crystal	space group	functional	remark	result
KNiAl₂(PO₄)₃·2H₂O	C2/c	r2SCAN+U	-	300 K effective density of valence-band states NV 4.2e+20 per cm³; spacing between the uppermost valence band and the next one of like spin 0.00 eV; energy distance to the opposite-spin VBM 0.08 eV
IrFe₄Hf	F-43m	DFT-r2SCAN	-	CIE L* 82; a* (CIELAB colour) 0.00; CIELAB yellow-blue coordinate b* 6; colour coordinate C* (CIELAB) 6
MgY₆Se₈	Fm-3m	r2SCAN+rVV10	-	nearest-neighbour Mg–Se distance 2.78 angstrom; nearest-neighbour Y–Se distance 2.85 angstrom
BaGe	Cmcm	DFT-r2SCAN	-	formation energy -0.72 eV/atom
Ta2Nb2Rh	I4/mmm	DFT-r2SCAN	-	reflectivity (450 nm) 53 %; reflectivity (550 nm) 65 %; reflectivity (633 nm) 69 %; reflectivity (650 nm) 69 %
Hg₄Pd	Im-3m	DFT-r2SCAN	-	Fermi-level density of states g(EF) in the presence of SOC 0.23 per eV per atom
Sn₂SeS	R-3m	r2SCAN+rVV10	-	Vzz(Se) 2.42 ×10²¹ V/m²; ηQ(Se) 0.00; Vzz(S) -1.04 ×10²¹ V/m²; ηQ(S) 0.00; absolute value of the nuclear quadrupole coupling constant of sulfur 1.75 MHz; highest nuclear quadrupole resonance frequency of sulfur 0.873 MHz
Rb2YNpTe4	P2/m	DFT-HSE06	-	calculated E_gap 1.84 eV
Cr₇Ti₆	R-3m	DFT-r2SCAN	-	atomic volume 13.8 Å³ per atom
Ru₂NaRbO₈	P2/c	DFT-r2SCAN	-	spacing between the uppermost valence band and the next one of like spin 0.00 eV
RuCoZrSi₂	I-4m2	DFT-r2SCAN	metallic, and in good metals electrons carry most of the heat	electronic thermal conductivity from the Wiedemann–Franz law at 300 K 42 W/m·K; Pugh's ductility index (B/G) 1.91; speed of sound (longitudinal) 6.92 km s⁻¹; transverse elastic wave velocity vt 3.84 km s⁻¹; average acoustic velocity 4.28 km s⁻¹; characteristic Debye temperature Θ 523 K; minimum phonon thermal conductivity 1.4 W/m·K
Mo₁₀MgAg₆O₃₃	P1	r2SCAN+U	-	Vzz(Mg) -1.40 ×10²¹ V/m²; ηQ(Mg) 0.15; absolute value of the nuclear quadrupole coupling constant of magnesium 6.73 MHz; highest nuclear quadrupole resonance frequency of magnesium 2.01 MHz